Simulation summary

[DD-PBE0 on HSE06 geometries] wurtzite zinc(II) oxide (P63mc), copper–sulfur complex (Cu_Zn–S_O), charge +2, spin 1/2, about C1 symmetry, nucleus: Cu with 2 O at 1.82 Å, 1 S at 2.18 Å and 2 Zn at 2.59 to 2.72 Å, part of the defect and with the most spin (remark: transition-metal guests' couplings missed their lab check; much of the isotropic part may be the PAW potential's error; the orbital term is left out, and may be large): copper-63 isotropic hyperfine parameter = -91.3 MHz
[PBEsol on HSE06 geometries] monoclinic hafnium dioxide (P21/c), tin–copper complex (Sn_Hf–Cu_i), charge 0, spin 1/2, about C1 symmetry, nucleus: Cu with 3 O at 1.97 to 2.03 Å, 1 Sn at 2.45 Å and 2 Hf at 2.75 Å, part of the defect, 2.45 Å from the atom with the most spin (remark: transition-metal guests' couplings missed their lab check; this charge is never the stable one; much of the isotropic part may be the PAW potential's error; the orbital term is left out, and may be large): copper-63 isotropic hyperfine parameter = 258 MHz
[DD-PBE0 on HSE06 geometries] corundum (aluminium oxide), gallium–copper complex (Ga_Al–Cu_i), charge +2, spin 1/2, about C1 symmetry, nucleus: Cu with 6 O at 1.90 to 2.04 Å and 2 Al at 2.24 to 2.25 Å, part of the defect and with the most spin (remark: transition-metal guests' couplings missed their lab check; much of the isotropic part may be the PAW potential's error; the orbital term is left out, and may be large): copper-63 isotropic hyperfine parameter = -249 MHz
[r2SCAN on HSE06 geometries] rutile germanium oxide (P42/mnm), copper substituting for germanium, charge -2, spin 1/2, about C2h symmetry, nucleus: Cu with 6 O at 1.95 to 2.05 Å, part of the defect and with the most spin (remark: transition-metal guests' couplings missed their lab check; much of the isotropic part may be the PAW potential's error; the orbital term is left out, and may be large): copper-63 isotropic hyperfine parameter = -230 MHz